First-principles data

At the DD-PBE0 on HSE06 geometries level, the vacancy–vacancy complex (V_{O}–V_{O}) in HfO2 (hafnium oxide) in Pca21 (charge +1, spin 1/2, on the O site with 3 Hf at a mean 2.10 Å and the O site with 4 Hf at a mean 2.18 Å, about C1 symmetry, nucleus: Hf with 6 O at 2.04 to 2.22 Å, 6.5 Å from the atom with the most spin) (remark: the electron may be partly the host's own) shows a site spin magnetisation (Voronoi-cell integration) of 0.094 electrons. According to PBEsol on HSE06 geometries, Zn on Si's site next to interstitial F in diamond cubic Si in Fd-3m (charge +1, spin 1, about Cs symmetry, nucleus: Si with 4 Si at 2.34 to 2.36 Å, 5.76 Å from the atom with the most spin) (remark: the ground state is unsure; not fully relaxed; sensitive to the k-mesh) has a site spin magnetisation (Voronoi-cell integration) of 0.013 electrons. At the PBEsol on HSE06 geometries level, a B substitutional on Si (B_{Si}) in 4H-silicon carbide in P63mc (4H polytype, charge 0, spin 1/2, on the hexagonal site of Si, about Cs symmetry, nucleus: Si with 4 C at 1.86 to 1.89 Å, 1.86 Å from the atom with the most spin) shows a site spin magnetisation (Voronoi-cell integration) of 0.008 electrons. According to hybrid DFT (HSE06), the P–P complex (P_{Si}–P_{Si}) in β-silicon nitride (charge -1, spin 1/2, about C1 symmetry, nucleus: Si with 4 N at 1.73 to 1.76 Å, 2.99 Å from the atom with the most spin) (remark: this charge is never the stable one) has a site spin magnetisation (Voronoi-cell integration) of 0.007 electrons, an atomic s spin population ρ_s (PAW sphere) of 0.004 electrons, a p-orbital spin population in the atom's PAW sphere of 0.003 electrons and an atomic d spin population ρ_d (PAW sphere) of 0.001 electrons. According to hybrid DFT (HSE06), the N–F complex (N_{O}–F_{i}) in α-quartz silica (charge +1, spin 1/2, about C1 symmetry, nucleus: Si with 3 O at 1.58 to 1.59 Å and 1 N at 1.85 Å, 1.85 Å from the atom with the most spin) has a site spin magnetisation (Voronoi-cell integration) of -0.004 electrons, an atomic s spin population ρ_s (PAW sphere) of -0.003 electrons, a p-orbital spin population in the atom's PAW sphere of -0.007 electrons and an atomic d spin population ρ_d (PAW sphere) of -0.001 electrons.